tetragonal CdTi₂Si [#139]; DFT-r2SCAN; near-Fermi-level density of states (DOS, window half-width ≈ 0.4 eV): 0.682 states/eV per atom; energy relative to the Pmmm ordering: 6.605 meV per atom